formula & symmetry & method & G-modulus [GPa] & Young's modulus [GPa] & experiment \\
\hline
BaNi3Ge2 & #194 & DFT (r2SCAN) & 28 & 77 & - \\
Ra6Pt2TlBi & #31 & r2SCAN+rVV10 & 11 & 29 & - \\
LiGeNbO5 & #14 & r2SCAN+rVV10 & 49 & 126 & - \\
GeS & R-3m & r2SCAN+D4 & 21 & 52 & - \\
IrOs2SbTe5 & Pnma & DFT (r2SCAN) & 74 & 184 & - \\
nickel germanate (Ni2GeO4) & #62 & r2SCAN+U & 72 & 186 & - \\
YScTe2Se2 & #2 & DFT (r2SCAN) & 23 & 59 & - \\
Sc2IrO6 & #136 & DFT (r2SCAN) & 77 & 205 & - \\
Na3Li3BeO4 & #186 & DFT (r2SCAN) & 44.2 & 112 & - \\
Pa2Fe3Co & Cm & DFT (r2SCAN) & 35 & 95 & - \\
Zr2Ru3Sb2 & #160 & DFT (r2SCAN) & 89 & 230 & - \\
(H3O)Mn7FeO16 & P1 & r2SCAN+U & 52 & 140 & - \\
Li6Y2Mg11 & #166 & DFT (r2SCAN) & 13 & 35 & - \\
InGe3Te & #166 & r2SCAN+rVV10 & 26 & 63 & - \\
Pb2CrVO7F & #4 & r2SCAN+U & 19 & 50 & - \\
KNaAl2Bi2Sb6 & Pmn21 & r2SCAN+rVV10 & 16 & 40 & - \\
Co3InSnS2 & R-3m & DFT (r2SCAN) & 72 & 179 & - \\
SrAl2Ge2As2 & #166 & r2SCAN+rVV10 & 47 & 113 & - \\
Hf2CO2 & #164 & DFT (r2SCAN) & 124 & 319 & - \\
gamma-magnesium orthogermanate & - & DFT (r2SCAN) & 109 & 272 & shear modulus 110 GPa (spinel, single crystal, 298 K) \\
Ta9Nb4O10 & P4/mmm & DFT (r2SCAN) & 113 & 295 & - \\
Hf3TiNi2Pd2Ge4 & #35 & DFT (r2SCAN) & 74 & 190 & - \\
Ba2CuTeO6 & #2 & r2SCAN+U & 45 & 117 & - \\
YMg9 & #187 & DFT (r2SCAN) & 16 & 41 & - \\
YIr2Ge2 & #129 & DFT (r2SCAN) & 53 & 144 & - \\
Cs5SnSbP2 & #62 & r2SCAN+rVV10 & 7 & 19 & - \\
Cs2ZnSnTe4 & #70 & r2SCAN+rVV10 & 6 & 15 & - \\
Tm15H4O15F11 & #156 & DFT (r2SCAN) & 66 & 171 & - \\
TiOSe & #198 & r2SCAN+U & 60 & 157 & - \\
Co3RuN4 & #215 & DFT (r2SCAN) & 59 & 162 & - \\
Y3AlPo6 & Cmc21 & DFT (r2SCAN) & 18 & 46 & - \\
Sr7Y2O10 & R-3m & r2SCAN+rVV10 & 58 & 148 & - \\